Calculated properties

Crystal	Symmetry	Case	experiment	Method	Remark	Result
(100) PbSiGe2 surface	Pmn21	slab thickness = 8.4 Å	-	DFT (PBE)	-	average nearest-neighbor distance ⟨dNN⟩ 2.512 Å; distance between the top and bottom atomic planes of the slab 7.372 Å; shortest interatomic distance 2.397 Å
Mg3ZnS3Te	Amm2	-	-	DFT (PBE)	-	conduction-band effective mass 0.22 m_0
Mg4GeSiO8	P3m1	-	-	DFT (PBEsol)	-	cell length a 5.968 Å; c lattice constant 4.871 Å
(11-20) NiCdO2 surface	P3m1	slab thickness = 8.1 Å	-	DFT (PBE)	-	theoretical energy gap 0.00 eV
Au (gold)	-	(111) face, slab thickness = 9.4 Å	Au (Fm-3m): mean surface energy = 1.4 J/m² (solid-vapor)	PET-OMat-S (machine-learned potential)	-	surface energy σ 0.64 J/m²
(11-20) Zn2HgSeTe2 surface	P3m1	slab thickness = 8.6 Å	-	DFT (PBE)	-	theoretical energy gap 1.61 eV
VLiF3	R3c	-	-	DFT (PBEsol)	doubtful	maximum local spin moment 2.204 μB
Al2CuAg	P4mm	-	-	DFT (r2SCAN)	-	D(E) averaged from about 0.2 eV below to about 0.2 eV above EF 0.344 states/eV per atom
Ag2CuAl	P3m1	(11-20) surface, 5.7 Å film	-	DFT (PBE)	doubtful	D(E) averaged from about 0.2 eV below to about 0.2 eV above EF 0.392 states/eV per atom
(110) L10 FeNi surface	P4/mmm	slab thickness = 5.2 Å	-	WC	doubtful: it includes the strain energy of another functional's geometry	surface energy σ 2.74 J/m²
monoclinic lanthanum oxyorthosilicate	-	Sb-for-Si substitution (Sb_Si), 1 of 4 replaced	-	RPBE	-	total magnetic moment per cell 1 μB; maximum local spin moment 0.329 μB
Cu2As	P4/nmm	(100) surface, 5.6 Å film	-	r²SCAN+rVV10	-	D(E) averaged from about 0.2 eV below to about 0.2 eV above EF 0.505 states/eV per atom